Relaxed structures from a DFT study of these cases:
- an O vacancy with added H near the interface of nitrided SiO2 on the polar faces of 4H-SiC
- an O vacancy near the interface of nitrided SiO2 on the polar faces of 4H-SiC

They can include metastable forms and reference structures, such as a clean host or a free molecule. Learned potentials proposed many of the starting structures, and made any amorphous part.

A periodic cell (C83H4N13O61Si122, net moment 1 μB), relaxed in r2SCAN:
283
Lattice="11.0972 0 0 -0.4268 11.089 0 -0.4669 -0.38 26.8402" pbc="T T T"
C 7.991 0.713 0.547
C 2.032 2.059 0.717
C 3.318 7.298 0.722
C 0.238 7.954 0.697
C 10.137 2.947 0.798
C 6.334 6.573 0.767
N 5.014 1.388 0.923
C 1.225 5.064 0.867
N 8.386 8.802 0.884
N 5.416 9.57 0.878
N 2.462 10.257 0.947
N 10.554 10.979 0.899
N 7.107 3.627 0.955
N 4.199 4.297 0.958
N 9.26 5.835 1
Si 9.737 1.143 1.31
Si 6.689 1.919 1.348
Si 5.046 7.86 1.327
Si 2.014 8.558 1.343
Si 10.059 9.296 1.292
Si 7.113 10.019 1.258
Si 1.587 0.328 1.371
Si 3.767 2.601 1.357
Si 0.772 3.338 1.427
Si 8.787 4.146 1.429
Si 5.855 4.816 1.384
Si 2.955 5.524 1.43
Si 8.043 7.088 1.378
Si 4.151 10.766 1.368
Si -0.147 6.258 1.472
C 9.692 1.143 3.214
C 6.718 1.872 3.239
C 4.997 7.797 3.228
C 2.005 8.507 3.238
C 10.136 9.247 3.208
C 7.138 10.041 3.188
C 1.587 0.386 3.256
C 3.72 2.605 3.255
C 0.753 3.342 3.293
C 8.839 4.099 3.295
C 5.864 4.85 3.272
C 2.89 5.573 3.297
C -0.111 6.296 3.32
C 7.988 7.07 3.265
C 4.15 10.747 3.255
Si 8.847 10.496 3.845
Si 6.285 0.154 3.878
Si 3.296 0.883 3.893
Si 0.308 1.614 3.887
Si 8.415 2.365 3.887
Si 5.435 3.112 3.885
Si 2.461 3.839 3.913
Si 10.554 4.57 3.923
Si 7.561 5.343 3.91
Si 4.593 6.076 3.905
Si 1.6 6.796 3.911
Si 9.695 7.547 3.901
Si 6.71 8.309 3.865
Si 3.718 9.022 3.879
Si 0.731 9.746 3.877
C 6.283 0.149 5.781
C 3.297 0.885 5.788
C 0.307 1.616 5.779
C 8.419 2.361 5.782
C 5.439 3.107 5.78
C 2.453 3.844 5.797
C 10.555 4.578 5.802
C 7.563 5.335 5.796
C 4.587 6.072 5.794
C 1.594 6.8 5.801
C 9.694 7.546 5.79
C 6.704 8.293 5.774
C 3.716 9.017 5.783
C 0.733 9.745 5.775
C 8.844 10.489 5.754
Si 1.588 0.38 6.398
Si 9.696 1.119 6.393
Si 6.713 1.872 6.411
Si 3.735 2.612 6.408
Si 0.742 3.344 6.408
Si 8.838 4.094 6.403
Si 5.859 4.834 6.418
Si 2.883 5.572 6.415
Si -0.122 6.313 6.41
Si 7.986 7.059 6.416
Si 5.002 7.794 6.417
Si 2.014 8.523 6.425
Si 10.123 9.266 6.41
Si 7.136 10.009 6.405
Si 4.148 10.741 6.414
C 1.589 0.374 8.28
C 9.695 1.114 8.274
C 6.711 1.873 8.304
C 3.739 2.613 8.289
C 0.741 3.346 8.29
C 8.832 4.098 8.279
C 5.854 4.831 8.309
C 2.883 5.571 8.296
C -0.128 6.318 8.289
C 7.987 7.053 8.312
C 4.998 7.787 8.311
C 2.01 8.52 8.324
C 10.124 9.269 8.306
C 7.132 10.004 8.302
C 4.145 10.737 8.312
Si -0.112 -0.097 8.935
Si 7.991 0.639 8.933
Si 5.003 1.376 8.939
Si 2.04 2.088 8.888
Si 10.098 2.847 8.868
Si 7.136 3.602 8.935
Si 4.15 4.336 8.948
Si 1.168 5.104 8.893
Si 9.272 5.814 8.934
Si 6.277 6.556 8.945
Si 8.417 8.781 8.94
Si 5.425 9.504 8.947
Si 3.293 7.288 8.958
Si 0.296 8.031 8.953
Si 2.435 10.245 8.955
C 10.089 2.845 10.72
C -0.106 -0.089 10.843
C 7.992 0.642 10.833
C 4.996 1.375 10.836
C 2.048 2.077 10.752
C 7.142 3.606 10.833
C 1.168 5.115 10.756
C 9.275 5.809 10.838
C 6.278 6.553 10.843
C 8.418 8.787 10.836
C 5.418 9.492 10.849
C 4.15 4.337 10.858
C 3.283 7.279 10.868
C 0.283 8.026 10.864
C 2.427 10.237 10.869
Si 0.735 3.343 11.159
Si 9.712 1.152 11.441
Si 6.704 1.881 11.445
Si 8.868 4.072 11.444
Si 7.993 7.056 11.443
Si 1.592 0.402 11.505
Si 3.708 2.609 11.465
Si 5.868 4.83 11.482
Si 2.849 5.549 11.495
Si -0.119 6.285 11.494
Si 4.989 7.76 11.498
Si 1.987 8.504 11.494
Si 10.121 9.288 11.482
Si 7.124 10.007 11.458
Si 4.143 10.734 11.465
C 0.736 3.336 12.884
C 9.728 1.178 13.343
C 6.687 1.89 13.315
C 7.999 7.065 13.309
C 7.114 10.016 13.346
C 3.691 2.618 13.376
C 8.902 4.058 13.368
C 5.905 4.838 13.398
C 2.828 5.51 13.437
C 4.97 7.73 13.424
C 1.968 8.492 13.382
C 10.114 9.318 13.396
C 4.139 10.718 13.357
C 1.593 0.422 13.499
C -0.128 6.26 13.452
Si 6.258 0.165 13.948
Si 0.361 1.846 13.908
Si 8.408 2.365 13.936
Si 2.216 3.743 13.899
Si -0.372 4.39 13.912
Si 7.661 5.338 13.934
Si 3.684 8.99 13.94
Si 3.335 0.894 14.007
Si 5.426 3.134 13.994
Si 9.675 7.59 13.97
Si 6.7 8.272 13.98
Si 8.807 10.56 13.954
Si 4.555 5.97 14.065
Si 1.567 6.738 14.091
Si 0.718 9.751 14.082
C 0.738 3.307 15.206
H 6.712 8.268 15.461
O 3.638 0.973 15.632
O 8.389 2.194 15.578
O 7.936 5.464 15.553
O 3.484 8.949 15.565
O 8.559 10.742 15.593
N 6.304 0.409 15.693
O 4.562 5.686 15.709
N 9.494 7.786 15.685
N 5.383 3.106 15.757
N 0.732 9.434 15.834
N 1.627 6.8 15.872
Si 7.923 0.755 16.204
Si 5.06 1.464 16.289
H 0.724 3.281 16.295
Si 2.131 8.44 16.305
Si 8.974 6.328 16.446
Si 5.015 4.496 16.742
O 10.348 5.451 16.703
Si -0.629 8.785 16.715
Si 0.601 6.26 17.184
O 6.117 5.164 17.745
O 0.021 7.688 17.737
O 7.907 0.863 17.785
O 3.906 3.922 17.824
O 8.22 6.76 17.782
O 2.591 8.407 17.833
O 4.898 1.5 17.903
O 9.752 9.694 17.851
O 1.136 5.653 18.614
Si 6.868 6.345 18.554
Si 3.98 2.572 18.732
O 5.945 7.671 18.707
O 0.256 0.66 18.856
O 2.497 1.979 18.954
Si 9.991 10.473 19.243
Si 7.602 0.383 19.289
O 6.012 10.335 19.342
Si 2.452 8.845 19.366
O 2.049 10.411 19.362
Si 1.709 0.734 19.575
O 8.981 -0.242 19.814
Si 5.519 8.831 19.758
O 7.42 5.828 19.98
Si 0.662 6.37 20.032
O 3.928 8.775 20.012
O 7.381 1.734 20.147
O 1.41 7.832 20.101
O 4.629 2.767 20.187
O 10.121 6.201 20.152
O -0.394 9.81 20.582
Si 8.783 5.519 20.803
O 8.872 3.888 20.921
O 1.432 0.85 21.182
O 6.204 8.431 21.16
Si 7.866 2.693 21.373
O 1.188 5.639 21.384
Si 5.079 2.538 21.713
Si 0.21 10.67 21.845
O 6.476 3.346 21.936
O 5.434 1.006 22.132
O 7.636 10.34 22.196
O 8.572 6.128 22.28
O 8.594 1.793 22.511
Si 6.595 9.162 22.53
O 3.855 2.962 22.665
O 10.532 0.067 22.788
O 1.256 9.887 22.811
Si 8.967 0.298 23.018
Si 1.267 5.733 22.989
O 5.314 9.787 23.282
Si 5.279 0.215 23.539
O 1.753 4.29 23.505
O 2.324 6.851 23.477
O 7.247 8.08 23.491
Si 7.772 6.577 23.594
O -0.113 6.109 23.726
Si 4.978 5.772 23.776
O 3.718 0.206 23.88
O 6.57 5.549 23.932
Si 3.109 3.558 23.962
Si 2.045 10.324 24.168
O 4.623 7.205 24.511
O 8.621 -0.006 24.588
O 4.183 4.597 24.605
O 6.143 0.869 24.766
Si 3.043 7.482 24.779
O 8.702 6.62 24.892
O 2.623 9.02 24.91
O 1.506 0.08 25.147
O 2.622 2.481 25.054
Si 10.172 6.05 25.122
O -0.065 2.124 25.209
O 8.274 2.363 25.343
Si 7.6 0.865 25.514
O 9.986 4.462 25.452
Si 1.407 1.608 25.689
Si 9.737 2.902 25.819
O 2.652 6.692 26.138
O -0.192 7.124 26.13
H 5.89 6.183 26.511
H 0.808 4.684 26.617

A periodic cell (C83H4N13O61Si122, charge -1), relaxed in r2SCAN:
283
Lattice="11.0972 0 0 -0.4268 11.089 0 -0.4669 -0.38 26.8402" pbc="T T T"
C 7.973 0.719 0.556
C 2.024 2.061 0.716
C 3.28 7.292 0.736
C 0.177 7.955 0.695
C 10.123 2.942 0.805
N 4.997 1.393 0.934
C 1.198 5.071 0.881
C 6.291 6.583 0.863
N 8.354 8.81 0.894
N 5.392 9.574 0.894
N 10.533 10.978 0.912
N 7.085 3.637 0.972
N 4.178 4.308 0.971
N 9.225 5.83 0.999
N 2.44 10.254 0.953
Si 9.719 1.143 1.318
Si 5.054 7.818 1.312
Si 1.985 8.551 1.337
Si 10.016 9.293 1.309
Si 7.083 10.014 1.262
Si 1.569 0.328 1.374
Si 6.669 1.938 1.356
Si 3.758 2.615 1.365
Si 0.757 3.341 1.428
Si 8.759 4.152 1.427
Si 5.847 4.888 1.386
Si 2.934 5.527 1.441
Si 7.95 7.071 1.362
Si 4.136 10.76 1.376
Si -0.192 6.258 1.471
C 9.671 1.146 3.225
C 1.973 8.513 3.242
C 10.111 9.254 3.225
C 7.115 10.044 3.2
C 1.567 0.392 3.264
C 6.698 1.874 3.251
C 3.701 2.609 3.267
C 0.735 3.345 3.3
C 8.82 4.102 3.302
C 5.839 4.84 3.299
C 2.869 5.577 3.312
C -0.134 6.301 3.326
C 7.982 7.077 3.285
C 4.954 7.814 3.251
C 4.125 10.753 3.267
Si 6.264 0.156 3.882
Si 3.277 0.889 3.896
Si 0.288 1.618 3.889
Si 8.394 2.371 3.89
Si 5.417 3.119 3.895
Si 2.444 3.845 3.917
Si 10.533 4.575 3.922
Si 7.537 5.353 3.91
Si 4.578 6.085 3.908
Si 1.578 6.8 3.911
Si 9.67 7.55 3.909
Si 6.682 8.303 3.861
Si 3.692 9.025 3.885
Si 0.706 9.75 3.879
Si 8.821 10.498 3.851
C 6.265 0.152 5.792
C 3.279 0.89 5.797
C 0.289 1.621 5.786
C 8.402 2.365 5.791
C 5.422 3.106 5.796
C 2.437 3.848 5.807
C 10.54 4.583 5.809
C 7.548 5.338 5.806
C 4.57 6.076 5.806
C 1.578 6.806 5.809
C 9.682 7.552 5.806
C 6.686 8.297 5.783
C 3.692 9.026 5.798
C 0.715 9.752 5.784
C 8.826 10.494 5.765
Si 1.572 0.385 6.4
Si 9.679 1.124 6.395
Si 6.696 1.874 6.416
Si 3.72 2.616 6.413
Si 0.726 3.35 6.409
Si 8.822 4.1 6.404
Si 5.844 4.838 6.418
Si 2.868 5.578 6.416
Si -0.137 6.319 6.412
Si 7.97 7.064 6.416
Si 4.984 7.8 6.417
Si 1.995 8.529 6.428
Si 10.107 9.271 6.414
Si 7.118 10.011 6.407
Si 4.129 10.746 6.418
C 1.577 0.38 8.288
C 9.683 1.119 8.282
C 6.7 1.877 8.314
C 3.726 2.618 8.299
C 0.729 3.35 8.298
C 8.821 4.103 8.286
C 5.843 4.835 8.317
C 2.87 5.576 8.303
C -0.139 6.321 8.297
C 7.975 7.058 8.32
C 4.986 7.792 8.319
C 1.996 8.525 8.333
C 10.112 9.274 8.315
C 7.12 10.009 8.31
C 4.133 10.743 8.322
Si -0.123 -0.091 8.937
Si 7.98 0.643 8.937
Si 4.992 1.382 8.943
Si 2.028 2.094 8.891
Si 10.087 2.852 8.871
Si 7.125 3.607 8.938
Si 4.139 4.342 8.949
Si 1.157 5.109 8.895
Si 9.261 5.818 8.935
Si 6.267 6.561 8.946
Si 8.405 8.785 8.943
Si 5.414 9.509 8.949
Si 3.282 7.293 8.959
Si 0.284 8.035 8.956
Si 2.423 10.25 8.957
C 10.083 2.849 10.726
C -0.113 -0.083 10.849
C 7.985 0.646 10.841
C 4.99 1.381 10.843
C 2.041 2.082 10.757
C 7.135 3.61 10.839
C 1.161 5.119 10.761
C 9.268 5.814 10.844
C 6.273 6.558 10.849
C 8.412 8.792 10.844
C 4.144 4.342 10.865
C 3.277 7.284 10.872
C 0.276 8.031 10.871
C 5.411 9.497 10.855
C 2.42 10.243 10.874
Si 0.729 3.348 11.16
Si 9.706 1.157 11.444
Si 6.698 1.886 11.448
Si 8.862 4.077 11.445
Si 7.988 7.061 11.446
Si 1.586 0.408 11.506
Si 3.702 2.614 11.467
Si 5.863 4.835 11.486
Si 2.842 5.554 11.495
Si -0.124 6.289 11.495
Si 4.984 7.764 11.499
Si 1.982 8.509 11.493
Si 10.116 9.294 11.484
Si 7.118 10.012 11.461
Si 4.138 10.74 11.466
C 0.733 3.34 12.887
C 9.725 1.183 13.349
C 6.684 1.895 13.321
C 8 7.071 13.316
C 3.688 2.624 13.381
C 8.901 4.061 13.37
C 5.905 4.844 13.407
C 2.825 5.515 13.437
C 4.969 7.734 13.426
C 1.97 8.499 13.381
C 10.114 9.326 13.4
C 7.112 10.02 13.353
C 4.138 10.725 13.359
C 1.591 0.429 13.502
C -0.127 6.266 13.456
Si 0.358 1.851 13.91
Si 8.406 2.37 13.94
Si 2.213 3.748 13.9
Si -0.374 4.395 13.912
Si 7.665 5.343 13.938
Si 3.687 8.996 13.935
Si 6.257 0.17 13.953
Si 3.333 0.899 14.009
Si 5.423 3.138 13.998
Si 9.68 7.597 13.97
Si 6.699 8.275 13.983
Si 8.806 10.565 13.959
Si 4.551 5.973 14.066
Si 1.57 6.747 14.089
Si 0.722 9.757 14.08
C 0.736 3.312 15.209
H 6.712 8.268 15.465
O 3.635 0.975 15.636
O 8.387 2.2 15.583
O 7.966 5.466 15.554
O 3.5 8.959 15.561
O 8.557 10.748 15.598
N 6.304 0.413 15.7
O 4.545 5.683 15.709
N 9.519 7.792 15.686
N 5.377 3.107 15.762
N 0.752 9.444 15.832
N 1.646 6.812 15.869
Si 7.924 0.761 16.211
Si 5.056 1.465 16.294
H 0.721 3.287 16.298
Si 2.15 8.453 16.304
Si 9 6.337 16.446
Si 5.011 4.498 16.742
O 10.371 5.462 16.724
Si -0.602 8.79 16.713
Si 0.634 6.269 17.187
O 6.124 5.183 17.716
O 0.054 7.697 17.735
O 7.921 0.872 17.793
O 3.923 3.922 17.845
O 8.224 6.794 17.759
O 2.623 8.437 17.829
O 9.797 9.71 17.846
O 4.895 1.495 17.907
Si 6.88 6.354 18.531
O 1.214 5.669 18.601
O 5.962 7.678 18.716
Si 4.011 2.576 18.761
O 0.293 0.665 18.888
O 2.527 1.997 19.026
Si 7.637 0.382 19.3
O 6.035 10.346 19.337
Si 10.032 10.468 19.252
Si 2.492 8.861 19.368
O 2.093 10.427 19.38
Si 1.74 0.738 19.622
O 9.011 -0.269 19.8
Si 5.555 8.843 19.77
O 7.452 5.796 19.926
O 10.172 6.173 20.034
Si 0.71 6.378 20.019
O 3.964 8.78 20.021
O 1.448 7.845 20.087
O 7.444 1.728 20.167
O 4.709 2.769 20.19
O -0.361 9.793 20.586
Si 8.84 5.52 20.718
O 8.914 3.896 20.887
O 1.452 0.823 21.227
O 6.267 8.464 21.162
Si 7.927 2.703 21.382
O 1.19 5.691 21.404
Si 5.127 2.529 21.73
Si 0.23 10.631 21.875
O 6.532 3.316 21.965
O 5.454 0.987 22.136
O 8.689 6.216 22.151
O 7.583 10.493 22.157
O 8.71 1.857 22.523
Si 6.666 9.222 22.52
O 3.881 2.96 22.644
O 10.537 0.01 22.802
O 1.269 9.838 22.835
Si 8.989 0.34 23.031
Si 1.309 5.761 23.018
O 6.349 5.856 23.327
O 5.362 9.756 23.305
Si 7.761 6.637 23.388
O 7.515 8.225 23.421
Si 5.3 0.187 23.543
O 1.759 4.284 23.469
O 2.446 6.809 23.489
O -0.069 6.148 23.762
O 3.736 0.167 23.857
Si 3.12 3.563 23.933
Si 2.083 10.271 24.188
O 4.177 4.6 24.549
O 8.621 0.008 24.586
Si 5.412 5.647 24.657
O 8.576 6.386 24.748
O 6.144 0.865 24.767
O 4.709 7.128 24.828
Si 3.116 7.412 24.837
O 2.707 8.972 24.898
O 2.613 2.472 25.013
Si 10.101 6.022 25.094
O 1.55 0.051 25.157
O -0.073 2.072 25.213
O 8.27 2.364 25.345
O 10.031 4.429 25.444
Si 7.596 0.866 25.531
H 6.335 5.079 25.608
Si 1.418 1.59 25.682
Si 9.743 2.882 25.827
O -0.372 7.15 26.118
O 2.522 6.671 26.155
H 0.787 4.7 26.632

A periodic cell (C83H4N13O61Si122, net moment 1 μB), relaxed in r2SCAN:
283
Lattice="11.0972 0 0 -0.4268 11.089 0 -0.4669 -0.38 26.8402" pbc="T T T"
C 7.978 0.713 0.552
C 2.023 2.063 0.715
C 3.279 7.294 0.72
C 0.19 7.956 0.691
C 10.125 2.945 0.802
N 4.999 1.389 0.929
C 1.208 5.068 0.873
N 8.367 8.802 0.89
N 5.396 9.576 0.885
N 2.443 10.257 0.95
N 10.538 10.98 0.907
N 7.088 3.627 0.968
N 4.186 4.301 0.97
N 9.239 5.833 0.999
C 6.307 6.577 0.959
Si 9.723 1.143 1.318
Si 5.011 7.871 1.322
Si 1.984 8.559 1.338
Si 10.037 9.3 1.306
Si 7.094 10.019 1.264
Si 1.571 0.332 1.372
Si 6.673 1.918 1.355
Si 3.753 2.602 1.365
Si 0.76 3.339 1.429
Si 8.771 4.145 1.433
Si 5.836 4.808 1.421
Si 2.936 5.525 1.442
Si 8.036 7.091 1.392
Si 4.131 10.769 1.374
Si -0.168 6.258 1.471
C 9.676 1.144 3.221
C 6.703 1.871 3.246
C 4.969 7.801 3.238
C 1.98 8.51 3.238
C 10.117 9.252 3.219
C 7.121 10.041 3.194
C 1.571 0.389 3.259
C 3.705 2.605 3.263
C 0.74 3.343 3.297
C 8.825 4.099 3.3
C 5.847 4.841 3.303
C 2.875 5.574 3.307
C -0.128 6.298 3.322
C 7.979 7.072 3.284
C 4.132 10.749 3.261
Si 6.269 0.153 3.885
Si 3.28 0.885 3.899
Si 0.293 1.616 3.892
Si 8.4 2.365 3.894
Si 5.419 3.104 3.902
Si 2.446 3.84 3.92
Si 10.54 4.571 3.926
Si 7.549 5.343 3.923
Si 4.576 6.077 3.916
Si 1.583 6.798 3.915
Si 9.684 7.55 3.913
Si 6.69 8.309 3.87
Si 3.693 9.026 3.885
Si 0.712 9.75 3.882
Si 8.829 10.498 3.854
C 6.27 0.149 5.787
C 3.284 0.886 5.794
C 0.294 1.618 5.784
C 8.406 2.362 5.788
C 5.426 3.105 5.793
C 2.442 3.845 5.804
C 10.543 4.579 5.806
C 7.552 5.335 5.806
C 4.574 6.073 5.803
C 1.582 6.802 5.806
C 9.684 7.548 5.8
C 6.69 8.294 5.779
C 3.7 9.019 5.79
C 0.72 9.748 5.781
C 8.83 10.491 5.761
Si 1.576 0.382 6.404
Si 9.684 1.121 6.399
Si 6.701 1.871 6.42
Si 3.722 2.612 6.417
Si 0.73 3.346 6.414
Si 8.828 4.095 6.41
Si 5.847 4.835 6.426
Si 2.87 5.574 6.421
Si -0.133 6.314 6.417
Si 7.974 7.06 6.423
Si 4.988 7.796 6.423
Si 2 8.525 6.431
Si 10.111 9.269 6.417
Si 7.123 10.01 6.412
Si 4.135 10.743 6.421
C 1.581 0.376 8.286
C 9.686 1.115 8.28
C 6.703 1.873 8.311
C 3.73 2.614 8.296
C 0.732 3.347 8.295
C 8.824 4.099 8.285
C 5.845 4.832 8.316
C 2.874 5.573 8.301
C -0.136 6.319 8.294
C 7.978 7.055 8.318
C 4.989 7.788 8.317
C 2.001 8.522 8.329
C 10.115 9.271 8.312
C 7.123 10.005 8.307
C 4.136 10.739 8.318
Si -0.12 -0.095 8.94
Si 7.983 0.64 8.94
Si 4.995 1.378 8.945
Si 2.031 2.09 8.894
Si 10.09 2.849 8.874
Si 7.128 3.603 8.942
Si 1.16 5.106 8.898
Si 9.264 5.815 8.939
Si 8.409 8.783 8.946
Si 4.142 4.338 8.954
Si 6.269 6.557 8.95
Si 3.285 7.29 8.963
Si 0.288 8.032 8.959
Si 5.417 9.506 8.952
Si 2.426 10.246 8.96
C 10.085 2.846 10.725
C -0.111 -0.087 10.847
C 7.987 0.643 10.839
C 4.992 1.377 10.841
C 2.043 2.079 10.756
C 7.137 3.607 10.838
C 1.164 5.116 10.76
C 9.27 5.811 10.843
C 6.274 6.555 10.848
C 8.414 8.789 10.842
C 4.146 4.339 10.864
C 3.279 7.281 10.871
C 0.278 8.028 10.869
C 5.413 9.494 10.854
C 2.422 10.24 10.873
Si 0.731 3.344 11.163
Si 9.708 1.154 11.447
Si 8.864 4.073 11.448
Si 7.99 7.057 11.448
Si 1.588 0.405 11.509
Si 6.699 1.883 11.45
Si 3.704 2.611 11.47
Si 5.865 4.832 11.488
Si 2.844 5.55 11.498
Si -0.122 6.286 11.498
Si 4.986 7.761 11.502
Si 1.984 8.506 11.496
Si 10.118 9.291 11.486
Si 7.119 10.009 11.464
Si 4.14 10.736 11.469
C 0.734 3.337 12.888
C 9.726 1.18 13.348
C 6.685 1.892 13.32
C 8 7.067 13.315
C 3.689 2.62 13.38
C 8.902 4.058 13.37
C 5.906 4.84 13.405
C 2.826 5.512 13.437
C 4.97 7.731 13.425
C 1.97 8.496 13.382
C 10.114 9.322 13.398
C 7.113 10.017 13.352
C 4.139 10.722 13.36
C 1.592 0.426 13.502
C -0.127 6.262 13.455
Si 0.359 1.848 13.912
Si 8.407 2.367 13.94
Si 2.214 3.745 13.902
Si -0.373 4.392 13.914
Si 7.665 5.34 13.938
Si 3.687 8.993 13.938
Si 6.258 0.167 13.955
Si 3.334 0.896 14.013
Si 5.424 3.135 13.999
Si 9.679 7.593 13.971
Si 6.7 8.272 13.984
Si 8.806 10.562 13.959
Si 4.553 5.971 14.067
Si 1.571 6.743 14.091
Si 0.721 9.754 14.082
C 0.737 3.309 15.209
H 6.712 8.266 15.465
O 3.637 0.973 15.638
O 8.388 2.197 15.582
O 7.96 5.462 15.554
O 3.496 8.956 15.563
O 8.558 10.744 15.596
N 6.304 0.412 15.7
O 4.551 5.684 15.709
N 9.513 7.787 15.685
N 5.378 3.106 15.761
N 0.746 9.44 15.832
N 1.643 6.808 15.87
Si 7.925 0.758 16.21
Si 5.058 1.464 16.297
H 0.722 3.283 16.299
Si 2.145 8.45 16.305
Si 8.996 6.33 16.446
Si 5.013 4.497 16.742
O 10.369 5.456 16.717
Si -0.61 8.786 16.714
Si 0.627 6.265 17.185
O 6.125 5.175 17.722
O 0.046 7.693 17.736
O 7.92 0.867 17.791
O 3.919 3.926 17.841
O 8.228 6.78 17.767
O 2.613 8.434 17.832
O 9.778 9.701 17.845
O 4.899 1.502 17.911
Si 6.88 6.348 18.533
O 1.197 5.664 18.604
O 5.962 7.673 18.712
Si 4.004 2.58 18.756
O 0.289 0.657 18.869
O 2.521 1.995 19.008
Si 10.022 10.468 19.243
Si 7.631 0.379 19.295
O 6.035 10.339 19.343
Si 2.484 8.858 19.37
O 2.089 10.425 19.388
Si 1.733 0.739 19.605
O 9.009 -0.257 19.808
Si 5.547 8.835 19.764
O 7.445 5.799 19.938
Si 0.703 6.377 20.019
O 3.958 8.774 20.019
O 10.163 6.186 20.067
O 1.443 7.841 20.095
O 7.428 1.726 20.162
O 4.68 2.783 20.199
O -0.368 9.795 20.579
Si 8.83 5.515 20.729
O 8.919 3.89 20.887
O 1.437 0.838 21.211
O 6.247 8.447 21.164
Si 7.923 2.699 21.37
O 1.192 5.675 21.4
Si 5.128 2.552 21.728
Si 0.222 10.644 21.857
O 6.536 3.333 21.951
O 5.444 1.009 22.141
O 8.655 6.184 22.18
O 7.588 10.455 22.169
O 8.687 1.842 22.518
Si 6.637 9.208 22.52
O 3.913 3.009 22.679
O 10.535 0.015 22.799
O 1.267 9.86 22.822
Si 8.984 0.329 23.021
Si 1.303 5.768 23.006
O 5.337 9.77 23.296
Si 7.756 6.617 23.426
O 7.429 8.186 23.448
Si 5.289 0.202 23.538
O 1.785 4.317 23.506
O 6.379 5.761 23.457
O 2.419 6.844 23.474
O -0.077 6.147 23.754
O 3.728 0.189 23.87
Si 3.138 3.585 23.963
Si 2.06 10.304 24.175
O 8.626 0.01 24.586
O 4.195 4.605 24.635
Si 5.351 5.725 24.704
O 6.14 0.866 24.77
O 8.59 6.424 24.785
O 4.662 7.205 24.799
Si 3.06 7.46 24.82
O 2.649 9.006 24.918
O 2.623 2.489 25.035
O 1.528 0.075 25.149
Si 10.113 6.032 25.094
O -0.071 2.099 25.211
O 8.263 2.371 25.351
Si 7.596 0.866 25.518
O 10.02 4.444 25.455
Si 1.415 1.609 25.679
Si 9.738 2.892 25.821
H 6.156 5.449 25.896
O 2.525 6.68 26.146
O -0.342 7.152 26.119
H 0.795 4.694 26.624
